Computed values

formula  space group  theory  remark  formation energy referenced to the Pmmn phases of TlOCl and GaOCl [meV per atom]
TlGa3O4Cl4  Fmm2, orthorhombic  HSE06+D3(BJ)  doubtful: the cell and its end members may not have kept one structure  29.95